DFT-r2SCAN gives Zr$_2$TiIr$_2$ (space group Immm, #71) a formation energy of -0.8 eV per atom.
r2SCAN+U predicts that BaFeBP$_2$O$_9$ (space group P$\bar{1}$, #2) has a calculated min. direct gap of 2.88 eV.